crystal; symmetry; case; functional; remark; result; measured
Ge3Si; P63mc; Sb substituting for Si, 1 in 8; GFN1-xTB (tight binding); -; calculated occupied-unoccupied gap 0.000 eV; -
HfZrC2; R-3m; neutral Hf vacancy, under +1% of biaxial strain in the (0001) plane ({111} on the underlying cubic axes), 32-atom cell; optB88-vdW; -; density of states within about 0.4 eV of the Fermi energy 0.293 states/eV per atom; -
PtSnS₂Se₂; Pm; Sb_{Sn} defect, substituted fraction x = 1/4; PBE+D3(BJ); -; ΔE_sub 0.96 eV; -
TiZrHfGeO₈; P222; -; vdW-DF-cx; doubtful; directionally averaged hole effective mass (harmonic mean) 2.466 m0; -
(010) AlGa₃P₂As₂ surface; Cm; film 7.9 angstroms in thickness; GGA-PBE; -; ionization energy 5.30 eV; -
2H-aluminum phosphide; -; -; GGA-PBE; -; ε∞ (isotropic average) 8.199; AlP (F-43m): electronic permittivity 7.54
CuLaNCl; R3m; -; GGA-PBE; -; calculated band gap Eg 2.04 eV; -
Pb3Si2C; I-4m2; -; RPBE; doubtful: it includes the strain energy of another functional's geometry; formation energy per atom 0.94 eV per atom; -